Simulation summary

With r²SCAN, we obtain for ScLuO2 (space group R-3m) an energy of formation of -3.14 eV per atom.